| Crystal | Case | Theory | Remark | Result |
|---|---|---|---|---|
| gaseous Hf(MeCp)Me | name: methyl(methylcyclopentadienyl)hafnium | ωB97M-V//ωB97X-D3(BJ) | spin-contaminated | spin degeneracy of the electronic ground state 1 |
| alpha-quartz SiO2 | Ag_{Si}, charge -2, spin 1/2, about C2 symmetry, nucleus: O with 1 Si at 1.55 Å and 1 Ag at 2.19 Å, 2.19 Å from the atom with the most spin, mean of 2 alike | r²SCAN on HSE06 geometries | in a test radical the isotropic part was over 25% off the all-electron value | Fermi contact hyperfine coupling a_iso of ¹⁷O -42.4 MHz; electron–nuclear dipolar coupling constant T for ¹⁷O (A∥ = A_iso + 2T) -14.8 MHz |
| Ag_5 cluster on Ru(0001) with a 1/4 ML (2×2) O overlayer in hcp hollow sites | lowest-energy structure found, unreacted with the surface | PBEsol | the same calculation in r2SCAN+rVV10 missed its lab check; a larger cell may hold a lower, longer shape | energy gain per atom on clustering of isolated adatoms (positive if clustering is favourable) 0.17 eV; adatom detachment energy (one atom, final state an isolated adatom) 0.24 eV; excess energy per atom relative to the bulk metal 0.40 eV; per-atom atomisation energy of the adsorbed cluster into gas-phase atoms, leaving the clean slab 2.69 eV; E_frag (3 + 2 atoms, fragments adsorbed) 0.15 eV |
| O-vacancy complex with 2 N in place of 2 neighboring O, near the interface between amorphous HfO2 and the amorphous InGaZn4O7 beneath it | at a depth of 0.2 Å in amorphous HfO2 from interface 1 | r2SCAN | one site in one model; the defect moves or rebonds away from this site; a lower structure may be missing; not checked against measurements | passivation energy E_pass with N2 and O2 molecules as atom reservoirs, negative for exothermic, at mid-gap E_F of amorphous InGaZn4O7 6.08 eV |
| amorphous In-Ga-Zn oxide (In:Ga:Zn = 2:1:2) | In atom (neighbours O at 2.00, 2.05, 2.08 and 2.10 Å; nearest metal Ga at 3.39 Å; 3.41 Å from the defect) at interstitial H (charge 0; as H on metal; nearest metals Zn at 1.7 Å, Ga at 3.0 Å, Zn at 3.4 Å, In at 3.4 Å and In at 3.5 Å) | LAK on r²SCAN geometries | a learned potential made the glass; the structure isn't a minimum in HSE06; the isotropic part lacks core polarization; this form is never the stable one in HSE06 | Fermi contact term for ¹¹⁵In -29.4 MHz; weakest principal hyperfine coupling to the indium-115 nucleus -28.4 MHz; intermediate-magnitude principal value of the ¹¹⁵In hyperfine tensor -29.3 MHz; ¹¹⁵In hyperfine coupling tensor principal component (largest in magnitude) -30.7 MHz |
| reaction MoCp(CO)2* → Mo(CO)2* + (Cp)* on Mo(110) | - | rev-vdW-DF2 | a much lower path may exist; DFT didn't follow the whole path | TS Mo···C distance (bond cleavage) 2.86 Å; modulus of the imaginary harmonic frequency of the transition structure on a rigid slab 57 1/cm; net QTAIM charge on the adsorbate in the transition state -2.62 e; ZPE difference between transition state and initial state -0.16 eV |
| bixbyite In2O3 | Ge_{In}, S6 site of the In sublattice, net charge +1 | r2SCAN | - | Ge off-centering distance d_off 0.00 Å |
| P substituting for Mo at the coincidence interface of tetragonal MoSi2(110) with Ti-terminated TiN(111) | area per solute 0.71 nm², supercell with 4:9 surface cells, rotation angle 0.1°, in-plane strains in TiN of 0.9% and 0.6% | PBEsol | not checked against measurements; an idealized interface, with no sites tried inside the TiN | E_seg at the most stable segregation site, relative to a substitutional site in bulk MoSi2 (negative if bound) -3.64 eV |